Calculations on Sn on the Hf site complexed with H at an interstitial site in monoclinic HfO2 (P2_1/c) (M_tot = 0 μ_B at q = +1, M_tot = 1 μ_B at q = 0) with DD-r2SCAN (remark: one charge is never the lowest (negative U); the host also self-traps holes; such values missed their lab check) yield an emission bandwidth at 0 K for hole capture by a center of charge 0 of 0.63 eV.
With DFT-r2SCAN, we obtain for As on the Zr site in baddeleyite (ZrO2) (M_tot = 1 μ_B at q = 0, M_tot = 0 μ_B at q = -1) (remark: one charge is never the lowest (negative U); such values missed their lab check) a spectral width of the emission at T = 0 K (e⁻ capture, initial q = 0) of 0.57 eV.
With DD-r2SCAN, we obtain for Re on the Al site in wurtzite AlN (P6_3mc) (N↑ − N↓ equivalent to 5 μB at q = -1 and 4 μB at q = -2, higher-lying local minimum at q = -2) (remark: such values missed their lab check) an emission bandwidth at 0 K for hole capture by a center of charge -2 of 0.44 eV.
Calculations on P on the N site complexed with a vacancy on the N sublattice in α-GaN (M_tot = 1 μ_B at q = +2, M_tot = 0 μ_B at q = +1) with HISS (remark: one charge is never the lowest (negative U); such values missed their lab check) yield a spectral width of the emission at T = 0 K (e⁻ capture, initial q = +2) of 0.42 eV.
With DFT-HSE06, we obtain for a substitutional Ga impurity complexed with a substitutional Ga impurity in diamond cubic Si (M_tot = 1 μ_B at q = -1, M_tot = 0 μ_B at q = -2) (remark: the pair isn't bound at some charges; such values missed their lab check) an emission bandwidth at 0 K for hole capture by a center of charge -2 of 0.16 eV.
Calculations on Al on Si's site next to a vacancy of Si in 4H-SiC (P63mc) (on the hexagonal site of Si and the quasi-cubic site of Si, net spin 3 μB at charge -2 and 2 μB at charge -3) with DFT-r2SCAN (remark: the spin is unsure; the pair isn't bound at some charges; such values missed their lab check) yield an emission bandwidth at 0 K for hole capture by a center of charge -3 of 0.37 eV.
With HISS, we obtain for Rh on the Hf site in ordered Hf0.5Zr0.5O2 (Pc) (M_tot = 1 μ_B at q = 0, M_tot = 0 μ_B at q = -1) (remark: such values missed their lab check) a spectral width of the emission at T = 0 K (e⁻ capture, initial q = 0) of 0.56 eV.
With DFT-r2SCAN, we obtain for Ag on the Ti site in antiferrodistortive SrTiO3 (M_tot = 1 μ_B at q = 0, M_tot = 2 μ_B at q = -1) (remark: one charge is never the lowest (negative U); depends on the cell's size; may include a distortion of the host itself; such values missed their lab check) a spectral width of the emission at T = 0 K (e⁻ capture, initial q = 0) of 0.55 eV.
With DFT-r2SCAN, we obtain for Ta on the Ga site in beta-Ga2O3 (on Ga bonded to 6 O at 2.00 Å on average, magnetization 0 μB per cell at charge +2 and 1 μB per cell at charge +1) (remark: one charge would lose its carrier to a band; the host also self-traps holes; such values missed their lab check) an emission bandwidth at 0 K for hole capture by a center of charge +1 of 0.56 eV.
With HISS, we obtain for O at an interstitial site complexed with O at an interstitial site in β-Si3N4 (N↑ − N↓ equivalent to 0 μB at q = 0 and 1 μB at q = -1, higher-lying local minimum at q = 0) (remark: such values missed their lab check) a spectral width of the emission at T = 0 K (e⁻ capture, initial q = 0) of 0.62 eV.
With HISS, we obtain for Si on the Ga site complexed with a vacancy on the In sublattice in InGaZnO4 (P2/m) (cation-ordered structure, In site coordinated by 6 O, average distance 2.19 Å, total magnetic moment 2 μB for q = 0 and 1 μB for q = -1) (remark: one charge is never the lowest (negative U); the same atoms are lower as another defect; such values missed their lab check) a spectral width of the emission at T = 0 K (e⁻ capture, initial q = 0) of 0.53 eV.
With HISS, we obtain for Tc on Al's site in alpha-Al2O3 (R-3c) (net spin 1 μB at charge -1 and 0 μB at charge -2) (remark: a lower electronic state was found; such values missed their lab check) an emission bandwidth at 0 K for hole capture by a center of charge -2 of 0.74 eV.
Calculations on Cr on the Si site in sinoite (Si2N2O) (M_tot = 3 μ_B at q = -3, M_tot = 4 μ_B at q = -4) with DD-r2SCAN (remark: one charge is never the lowest (negative U); the same atoms are lower as another defect; the spin is unsure; an unsure charge correction; such values missed their lab check) yield an emission bandwidth at 0 K for hole capture by a center of charge -4 of 0.58 eV.
With DD-r2SCAN, we obtain for Zr on Ga's site in zinc-blende GaAs (F-43m) (net spin 0 μB at charge +1 and 1 μB at charge 0) (remark: such values missed their lab check) a spectral width of the emission at T = 0 K (e⁻ capture, initial q = +1) of 0.10 eV and an emission bandwidth at 0 K for hole capture by a center of charge 0 of 0.10 eV.
Calculations on C on the Si site complexed with F on the O site in quartz (SiO2) (P3_221) (N↑ − N↓ equivalent to 0 μB at q = +1 and 1 μB at q = 0, higher-lying local minimum at q = +1) with HISS (remark: it has rearranged away from the named sites; such values missed their lab check) yield a spectral width of the emission at T = 0 K (e⁻ capture, initial q = +1) of 0.62 eV and an emission bandwidth at 0 K for hole capture by a center of charge 0 of 1.01 eV.
With DD-r2SCAN, we obtain for Cu on Y's site in cubic Y2O3 (Ia-3) (on the Y site with 6 O neighbours at a mean 2.28 Å, net spin 2 μB at charge 0 and 1 μB at charge -1, in a metastable form at charge 0) (remark: the host also self-traps holes; such values missed their lab check) an emission bandwidth at 0 K for hole capture by a center of charge -1 of 0.50 eV.